First-principles data

| formula | theory | remark | reaction enthalpy at 298 K [eV] |
|---|---|---|---|
| reaction Mo(N(CH3)2)4(g) + 8 O2(g) → Mo(s) + 8 CO2(g) + 12 H2(g) + 2 N2(g) | ωB97M(2) with measured sublimation enthalpies | the same calculation in ωB97M-V missed its lab check | -32.93 |
| the reaction RuOF4(g) + 1/3 (CH3)3CNH2(g) → Ru(s) + 2/3 CF2O(g) + 1/3 HCN(g) + 1/3 CO(g) + 1/3 H2(g) + 8/3 HF(g) | CCSD(T) with measured sublimation enthalpies | - | -3.87 |